First-principles data

reaction CoCp(CO)2* → CoCp(CO)* + CO* on Si-terminated CoSi2(111) precovered with 2.7 N(CH3)2 per nm², 1.49 nm² cell by RPBE//rev-vdW-DF2 (remark: the reactant is unbound in this method, so this means little) => forward activation barrier from the adsorbed reactant 0.37 eV
dissociation of adsorbed SiH(CH3)3 into adsorbed Si(CH3)3 and H on N(CH3)2-precovered Mo(110) (4.5 N(CH3)2 per nm²), 1.12 nm² cell by rev-vdW-DF2 (remark: this method missed its lab check on clean surfaces' barriers; the layer rearranges into a higher form than its reference, and a lower one may exist) => forward activation barrier from the adsorbed reactant 1.30 eV, E_TS − E(gas-phase reactant) 0.96 eV
OCHC(C)CHO(a) → CCCHO(a) + HCO(a) on the iridium (100) surface by rev-vdW-DF2 (remark: this method missed its lab check) => forward activation barrier from the adsorbed reactant 0.98 eV
dissociation of adsorbed CH3C(CH2)CH3 into CH3C(CH2)CH2* and H* on Al-terminated Ni2Al3(10-11) by RPBE//rev-vdW-DF2 => forward activation barrier from the adsorbed reactant 1.24 eV, E_TS − E(gas-phase reactant) 0.60 eV